Calculated properties

| compound | space group | system | functional | calculated band gap Eg [eV] | measured |
|---|---|---|---|---|---|
| Sc2Se3 | Pnma | +4.5% biaxial strain in the (001) plane | r²SCAN | 0.6 | unstrained Sc2Se3 (Fddd): band gap 2.13 eV |
| monoclinic Cs2SrPb2Se4 | C2/m | -1% isotropic strain within the (001) plane | vdW-DF-cx | 1.1 | - |
| tetragonal Ni5SbTe2 | I4/mmm | under an applied pressure of 8 GPa | TM | 0.0 | - |
| monoclinic Cd2Zn2Se3Te | Cm | - | HSEsol | 1.6 | - |
| hexagonal Mn5Ni | P-62m | - | HSE06 | 0.0 | - |
| tetragonal SrMg2InZn | I4mm | - | HSE06 | 0.0 | - |
| Nb2PtAl3 | Cmmm | - | HISS | 0.0 | - |
| SrCaTi2F10 | C2 | - | HSE06 | 3.3 | - |
| zinc-blende SiGe | - | +2% isotropic strain within the (110) plane | SOGGA11-X | 2.6 | Si0.5Ge0.5 (alloy, amorphous): optical gap 1.45 eV (film, hydrogenated a-Si,Ge:H, about 50 at.% Ge, glow discharge, Tauc plot) |
| BaCaIrGa | R3m | - | PBEsol | 0.0 | - |
| trigonal Y3IrAg2 | P-3m1 | - | HSE06 | 0.0 | - |
| trigonal ZrTiS4 | P-3m1 | - | LDA | 0.0 | - |
| trigonal C2GeSi5 | P3m1 | - | HSE06 | 0.0 | - |
| orthorhombic LaLu3O6 | Pmn21 | - | r2SCAN+SOC | 2.8 | - |
| tetragonal Cd4STe3 | I-42m | - | PBEsol+D3 | 0.8 | - |
| trigonal Al2Tl2SSe3 | P3m1 | -1% isotropic strain within the (0001) plane | r²SCAN | 0.2 | - |
| monoclinic Hf2TiS5Se | Cm | - | r²SCAN | 0.7 | - |
| W3NbGeSi7 | P4mm | - | vdW-DF3-opt2 | 0.0 | - |
| VTaCB | P-6m2 | - | BLYP | 0.0 | - |
| rhombohedral Ca4N2HI | R-3m | - | HSE06 | 3.0 | - |
| rhombohedral Ni2SnPbO6 | R3 | - | HISS | 3.2 | - |
| tetragonal IrIn6 | P4/mmm | +3% isotropic strain within the (110) plane | LDA (VWN) | 0.0 | - |
| monoclinic CsKPdI2Cl2 | P2/m | - | HISS | 2.6 | - |
| monoclinic MgSnO3 | C2/m | - | r²SCAN | 2.9 | MgSnO3 (phase not stated): optical gap 3.38 eV (film, direct allowed, spray-deposited from 1:1 Mg:Sn solution, annealed at 500 C, Tauc plot) |